Calculations on Ge incorporated on the Sn sublattice (GeSn) in a sheet of SnPtO4 (16.7% Ge) with HSEsol yield an E_vac − E_CBM of 4.8 eV.
Calculations on the (100) facet of tetragonal MgZn2Se3 (I-4m2) (10.1 Å film) with DFT-r2SCAN yield an E_vac − E_CBM of 3.5 eV.
With DFT-r2SCAN, we obtain for a sheet of trigonal InGeTe3 (P-31m) (2 layers) an E_vac − E_CBM of 4.4 eV.
With HISS, we obtain for the (110) facet of monoclinic Sn2Zr3Se8 (C2/m) (13.3 Å film) an E_vac − E_CBM of 4.3 eV.
Calculations on the (110) facet of tetragonal CsClF (I4/mmm) (12.0 Å film) with DFT (LDA) yield an E_vac − E_CBM of 3.1 eV.
Calculations on the (110) facet of tetragonal Sr4CaTe5 (I4/mmm) (6.6 Å film) with DFT (LDA) yield an E_vac − E_CBM of 2.5 eV.
Calculations on a sheet of MgTeMoO6 with BEEF-vdW yield an E_vac − E_CBM of 5.0 eV.
With DFT-HSE06, we obtain for the (11-20) facet of rhombohedral Rb4SeTe (R-3m) (11.6 Å film) an E_vac − E_CBM of 1.6 eV.